Computed values

compound; space group; functional; optical dielectric constant calculated with r2SCAN
LiZnInAsP; Pmm2; r2SCAN; 10.63